Computed values

amorphous In-Zn oxide (In:Zn = 2:1), Zn atom (with a share of the trapped electrons; neighbours O at 1.92, 2.00 and 2.02 Å; nearest metal Zn at 2.41 Å; 1.82 Å from the defect) at an O vacancy with one H 3.7 Å away (charge -1; as H on metal; the missing O was bonded to 1 In and 2 Zn; the metals nearest to the vacant site are Zn at 1.7 Å, In at 1.8 Å, Zn at 1.8 Å, Zn at 3.0 Å and In at 3.4 Å) by DFT-r2SCAN (remark: not checked against measurements; a learned potential made the glass; it may ionize in a larger cell; metals trap two of the electrons, and in HSE06 such forms are almost never as stable as charge +1; without the cell's charged background, about 0.2 eV higher per unit of positive charge; with the core hole its sign may differ) → initial-state Zn 1s core-level binding energy shift relative to the Zn average in the defect-free film 0.50 eV, initial-state Zn 1s core-level binding energy shift relative to the same atom in the defect-free structure 0.75 eV
chlorine-terminated m-HfO2(-111) with a Cl surface density of 9.2 nm⁻², ligand transfer Cl* + HCOOH → HCOO* + HCl, which hands HCOO to a top Hf atom (originally bonded to 4 O and 3 Cl), 1.31 nm² supercell by RPBE//r2SCAN+rVV10 (remark: not checked against measurements; a far lower form of the product probably exists; includes the strain of a crowded layer) → final-state energy before desorption, relative to the separated reactants 0.54 eV